DFT results

We ran r2SCAN on Ti diffusing interstitially in BAs (boron monoarsenide) (zinc-blende, charge state 0, unpaired electrons: 2) (remark: this method missed its lab check) and found that its migration barrier (in all three dimensions) is 2.93 eV.
We ran r2SCAN with HSE06 band edges on Na vacancy in NaS2 (space group I-42d) (site 8d at 0.27 0.25 0.12, in the growth that favours it most) (remark: further charges may be stable) and found that its formation energy with Fermi level in mid gap is 0.32 eV.
We ran r2SCAN on the Al6CrTi(112) surface (space group P4/mmm) (outermost layer Al6CrTi, subsurface Al6CrTi) and found that its surface energy is 1.44 J/m².
When P(Si) in ScBaRbSi3O9 (space group P21/c) (4e site, x = 0.37, y = 0.74, z = 0.06, in the growth limit that most favours the defect) is calculated with r2SCAN with HSE06 band edges, the formation energy with Fermi level in mid gap is -0.01 eV.
When the BaSrO4(100) surface (space group C2/m) (outermost layer 2 O, subsurface BaSr) is calculated with r2SCAN, the surface energy is 0.33 J/m².
When FeOHCl (space group P21/c) is calculated with r2SCAN+U+rVV10, the formation energy is -1.31 eV per atom.
We ran r2SCAN on the (001) surface of YRu2Si2 (space group I4/mmm) (ending in half a plane of Y over Si) and found that its tensile surface stress averaged over directions is -0.2 N/m.
We ran r2SCAN with HSE06 band edges on Na on Ca's site in Ca4(CN2)N2 (space group Pnma) (site 4c at 0.38 0.25 0.88) and found that its emission width at 300 K (electron capture at charge 0) is 0.43 eV.
We ran r2SCAN on the Ta(Sn)–V(Sn) complex in rutile tin(IV) oxide (remark: Ta_Sn–v_Sn(+2) can rearrange into a lower defect; the host may rearrange around Ta_Sn–v_Sn(+2); a lower state of Ta_Sn–v_Sn(+2) may be missing; Ta_Sn–v_Sn(+1) can rearrange into a lower defect; the host may rearrange around Ta_Sn–v_Sn(+1); Ta_Sn–v_Sn can rearrange into a lower defect) and found that its transition level above valence band (+2/+1) is 0.14 eV.
We ran r2SCAN+rVV10 with HSE06 band edges on S(Cl) in NbSeCl3 (space group P2/c) (Wyckoff position 4g (0.25, 0.05, 0.8), chemical potential limit giving the lowest defect formation energy) and found that its formation energy with Fermi level in mid gap is 0.77 eV.
When O(P) in Sn2Be2As3P (space group C2) (optimal growth conditions for forming the defect) is calculated with r2SCAN with HSE06 band edges (remark: further charges may be stable), the formation energy with Fermi level at valence band top (charge +1) is 3.35 eV, the formation energy with Fermi level at valence band top (charge 0) is 3.56 eV, the formation energy with Fermi level at valence band top (charge -1) is 3.76 eV, the formation energy with Fermi level at valence band top (charge -2) is 4.94 eV and the formation energy with Fermi level at valence band top (charge -3) is 6.39 eV.
We ran r2SCAN+rVV10 on the (10-14) surface of NaGdSe2 (space group R-3m) (ending in NaGdSe2 over NaGdSe2) and found that its outer atoms move out from slab middle (Se) is 0.04 Å, its outer atoms move out from slab middle (Gd) is -0.17 Å and its outer atoms move out from slab middle (Na) is 0.00 Å.
We ran r2SCAN on the (100) surface of CaIrO3 (space group Pnma) (ending in 2 O over Ca) and found that its tensile surface stress averaged over directions is 2.2 N/m.
We ran r2SCAN with HSE06 band edges on V(Al) in Al14Ca11O32 (space group C2) (Wyckoff site 2a, x = 0, y = 0.74, z = 0) (remark: further charges may be stable) and found that its zero phonon line (electron capture at charge 0) is 3.09 eV, its relaxation energy (electron capture at charge 0) is 0.99 eV, its mean phonon energy (electron capture at charge 0) is 66 meV, its lower bound on the Huang Rhys factor (electron capture at charge 0) is 14.9, its classical barrier to nonradiative capture (electron capture at charge 0) is 1.12 eV and its emission peak if radiative (electron capture at charge 0) is 2.10 eV.
When the Bi2Ba3TeO9(10-10) surface (space group P-3c1) (outermost layer O, subsurface BaBi) is calculated with r2SCAN, the surface energy is 0.69 J/m².
When the Bi_Sc + Sc_Bi antisite pair in rock salt scandium monobismuthide (space group Fm-3m) (charge: 0) is calculated with r2SCAN+rVV10, the energy to exchange two nearby atoms is 6.90 eV.
When the simple cubic elemental bismuth(111) surface (outermost layer half a layer of Bi, subsurface Bi) is calculated with r2SCAN+rVV10, the outer atoms move out from slab middle (Bi) is -0.10 Å.
When an excess electron self-trapped as a small polaron in SrTiO3 (strontium titanium trioxide) (space group Imma) is calculated with r2SCAN (remark: By its imaginary polar vibration the perfect crystal would distort at 0 K, and these numbers are for the undistorted form; no self-trapped carrier was found), the trapping energy is 0.00 eV.
We ran HSE06 on the IrSr3LiO6(010) surface (space group C2/c) (outermost layer 2 Sr, subsurface 2 O, from the bulk band edges) and found that its electron affinity is 1.67 eV.
We ran HSE06 on Al on Si's site next to interstitial H in HfSiO4 (space group I41/amd) and found that its binding energy (positive if they attract) (Al_Si(0) + H_i(+1) → Al_Si–H_i(+1)) is 0.44 eV, its binding energy (positive if they attract) (Al_Si(-1) + H_i(+1) → Al_Si–H_i(0)) is 0.83 eV and its binding energy (positive if they attract) (Al_Si(-1) + H_i(-1) → Al_Si–H_i(-2)) is -0.26 eV.
When the Bi3AsSe3(001) surface (space group P21/m) (outermost layer Se, subsurface BiAs, from the bulk band edges) is calculated with HSE06, the ionization energy is 4.89 eV.
When a neutral Mo vacancy in ZnMoTeO6 (space group P21212) (Mo-rich) is calculated with r2SCAN+rVV10, the change of net moment is 0.0 μB.
When H(i) in rutile magnesium difluoride (optimal growth conditions for forming the defect) is calculated with r2SCAN with HSE06 band edges (remark: further charges may be stable), the formation energy with Fermi level at valence band top (charge +1) is -2.85 eV, the formation energy with Fermi level at valence band top (charge 0) is 3.84 eV and the formation energy with Fermi level at valence band top (charge -1) is 10.49 eV.
When the Mn3BaO6(100) surface (space group C2/m) (outermost layer Ba0.5MnO (out of BaMnO), subsurface 2 O, BaMnO and 2 O) is calculated with r2SCAN, the work function is 3.57 eV.